A H interstitial (Hᵢ) in rubidium tin tribromide (space group Pnma) was studied in r²SCAN, against HSE06's band edges, where its defect's donor level, below the conduction-band bottom equals 1.52 eV, its defect's acceptor level, above the valence-band top equals 0.07 eV, its defect's deepest level, from the nearer band edge equals 0.07 eV and its formation energy of interstitial H⁺ at the valence-band top equals 1.60 eV.
Sc₂Hf₂N₃F₂ (space group R-3m) was studied in r²SCAN, where its formation energy equals -2.6 eV/atom.
Ba₇LaCu₄(CO₄)(AsO₄)₇ (space group Pm) was studied in r²SCAN+U, where its magnetic moment equals 0.0 μB/atom.
Within r²SCAN, V48Ga15BC16 (space group Fmm2) is found to have a calculated band gap of 0.0 eV.
Ba6Mg20In3 (space group Imm2) was studied in r²SCAN, where its magnetic moment equals 0.0 μB/atom.
Within r²SCAN+rVV10, Li₁₄Cu₁₂Te₁₃ (space group R3) is found to have a volume of 19 Å³/atom.
Within r²SCAN, a neutral vacancy on the Fe sublattice (V_Fe) in Fe₃CoAl₄ (space group P4/mmm) (Fe-rich conditions) is found to have a formation energy of 0.8 eV.
Within r²SCAN+rVV10, a neutral Cd vacancy in Li2Hg3Cd6SnTe4Se8 (space group P-4) (Cd-rich) is found to have a formation energy of 3.5 eV.
Rh₃Ga₄ (space group P4/mmm) was studied in BEEF-vdW, where its magnetic moment equals 0.0 μB/atom.
Within HSE, In₃Al₅O₁₂ (space group Ia-3d) is found to have a volume of 10 Å³/atom.
CuMg₈Mn₇O₂₄ (space group P-1) was studied in r²SCAN+U, where its largest atomic moment equals 2.65 μB, its magnetisation equals 0.45 T, its size of the spin polarisation at Fermi level equals 100 % and its lead of parallel spins over the best other order equals -30 meV per magnetic atom.
Within r²SCAN, a neutral O vacancy in Pb3Ru3O10 (space group I-4m2) (O-rich) is found to have a formation energy of 0.1 eV.